DFT results

TlO₃Cl (R3m, No. 160), (112̄0) surface, film thickness 8.9 Å by GW (G0W0 from r2SCAN) → computed bandgap 6.98 eV
HfTi2C2N (I4mm), (110) surface, 4.4 Å film by HSE06 (remark: doubtful) → work function φ 2.94 eV
SrMg₂Rh (R3m, No. 160), neutral rhodium vacancy (V_{Rh}), cell size N_atoms = 32 by HSE06 → density of electronic states g(E) within roughly 0.4 eV on either side of the Fermi level 0.428 states/eV per atom
Ta₅CdSe₁₂ (P31m, No. 157), long dopant–dopant distance by r2SCAN+D3(BJ) → density of electronic states g(E) within roughly 0.4 eV on either side of the Fermi level 0.465 states/eV per atom
RuNi₂Cu₂ (R3̄m, No. 166), (101̄1) surface, film thickness 4.4 Å by r2SCAN+SOC → work function φ 4.66 eV
Ni₄Cu (I4/m, No. 87), (110) surface, film thickness 7.8 Å by vdW-DF-cx (remark: doubtful: it includes the strain energy of another functional's geometry) → E_surf 3.30 J/m²
Cu₂ZnSiS₄ (Pmn2₁, No. 31) by PBE0 → computed largest energy gap near the Fermi level 3.375 eV, computed E_LUMO − E_HOMO 3.375 eV; vs measured: band gap 2.94 eV (orthorhombic, wurtzite-derived)
Ru5AuGa6 (Immm), (001) surface, 6.4 Å film by PBEsol (remark: doubtful) → density of electronic states g(E) within roughly 0.2 eV on either side of the Fermi level 0.949 states/eV per atom